monoclinic In1 O8 Se2 V1 (Pm)
functional: r²SCAN shifted to the HSE06 gap
onset of direct absorption at 1 per μm: 3.21 eV
calculated onset above band gap: 0.02 eV
onset of direct absorption at 10 per μm: 3.45 eV
direct absorption at 589 nm: 0.00 per μm
efficiency of an ideal solar cell 0.5 μm thick by direct absorption: 2.7 %

monoclinic C₇H₁₈N₂O₆ (P2₁)
functional: r²SCAN+rVV10 shifted to the HSE06 gap
onset of direct absorption at 1 per μm: 5.49 eV
calculated onset above band gap: 0.06 eV
onset of direct absorption at 10 per μm: 6.59 eV
direct absorption at 589 nm: 0.00 per μm
efficiency of an ideal solar cell 0.5 μm thick by direct absorption: 0.0 %

Na4Cr3UO14 (P-1)
functional: r²SCAN shifted to the HSE06 gap
onset of direct absorption at 1 per μm: 3.92 eV
calculated onset above band gap: 0.07 eV
onset of direct absorption at 10 per μm: 4.18 eV
direct absorption at 589 nm: 0.00 per μm
efficiency of an ideal solar cell 0.5 μm thick by direct absorption: 0.1 %

orthorhombic Bi₂O₃ (bismuth oxide) (Fdd2)
functional: r²SCAN shifted to the HSE06 gap + SOC
onset of direct absorption at 1 per μm: 2.85 eV
calculated onset above band gap: 0.29 eV
onset of direct absorption at 10 per μm: 3.12 eV
direct absorption at 589 nm: 0.00 per μm
efficiency of an ideal solar cell 0.5 μm thick by direct absorption: 5.8 %

triclinic C₂₈H₂₄Cu₂N₆O₁₂ (P-1)
functional: r²SCAN+rVV10 shifted to the HSE06 gap
onset of direct absorption at 1 per μm: 3.53 eV
calculated onset above band gap: 0.15 eV
onset of direct absorption at 10 per μm: 4.74 eV
direct absorption at 589 nm: 0.00 per μm
efficiency of an ideal solar cell 0.5 μm thick by direct absorption: 0.7 %

CsNI (C2/m)
functional: r²SCAN+rVV10 shifted to the HSE06 gap
onset of direct absorption at 1 per μm: 4.60 eV
calculated onset above band gap: 0.16 eV
onset of direct absorption at 10 per μm: 6.04 eV
direct absorption at 589 nm: 0.00 per μm
efficiency of an ideal solar cell 0.5 μm thick by direct absorption: 0.0 %

orthorhombic Ge1 N2 Sr1 (Pbca)
functional: r²SCAN shifted to the HSE06 gap
onset of direct absorption at 1 per μm: 4.04 eV
calculated onset above band gap: 0.16 eV
onset of direct absorption at 10 per μm: 4.87 eV
direct absorption at 589 nm: 0.00 per μm
efficiency of an ideal solar cell 0.5 μm thick by direct absorption: 0.0 %

monoclinic bismuth aluminum sulfide BiAlS₃ (P2₁/c)
functional: r²SCAN+rVV10 shifted to the HSE06 gap
onset of direct absorption at 1 per μm: 3.10 eV
calculated onset above band gap: 0.26 eV
onset of direct absorption at 10 per μm: 3.28 eV
direct absorption at 589 nm: 0.00 per μm
efficiency of an ideal solar cell 0.5 μm thick by direct absorption: 3.2 %